Calculated properties

RPBE at r2SCAN's lattice run on diamond cubic silicon, H_i–Pt_Si, Cs geometry, charge q = 0 finished: H–Pt bond length at the defect (64-site supercell, single k-point) = 1.635 angstrom
LAK on r2SCAN geometries run on amorphous oxide with a metal composition of In:Ga:Zn = 5:1:6, O atom (bonded to 2 In and 2 Zn; 3.20 Å from the defect) at an O vacancy (charge +2; the missing O was bonded to 1 In and 3 Zn; nearest metals Zn at 2.0 Å, In at 2.3 Å, Zn at 2.4 Å, Zn at 2.5 Å and In at 3.6 Å) (remark: such values missed their lab check; a learned potential made the glass) finished: electric quadrupole coupling constant C_Q of the O-17 nucleus = -1.43 MHz